* 4H-SiC (space group P63mc), B on C's site next to Sc on Si's site, in its lowest form at each charge: r2SCAN (remark: not checked against measurements) (0/-) thermodynamic transition level above the valence band edge 0.91 eV, pressure coefficient of ε(0/-1) − EV 11 meV/GPa, pressure coefficient of the depth of the (0/-1) charge transition level below the conduction band edge -8 meV/GPa